First-principles data

MACE-MPA-0 (machine-learned potential) run on NbMnGa (P63/mmc) finished: formation energy = -0.20 eV atom⁻¹
DFT (r2SCAN) run on CaBF5 (#31) finished: formation energy = -3.54 eV atom⁻¹